Calculated properties

When a neutral Ge interstitial (Ge_i) in GeMg4O8Si in P3m1, no. 156 (28 atoms/cell) is calculated with DFT (PBEsol), the maximum host-atom displacement is 0.354 Å.
When a neutral In interstitial in Ti6InAlC2 in P4/mmm (30-atom cell) is calculated with DFT (PBEsol), the maximum host-atom displacement is 1.305 Å.
We ran DFT (PBEsol) on a neutral Ge interstitial (Ge_i) in CGe7 in P-3m1, no. 164 (48 atoms/cell) and found that its maximum host-atom displacement is 2.048 Å.
When a neutral P interstitial (P_i) in ordered Al0.75Ga0.25P in P-43m, no. 215 (32 atoms/cell) is calculated with DFT (PBE), the maximum host-atom displacement is 1.099 Å.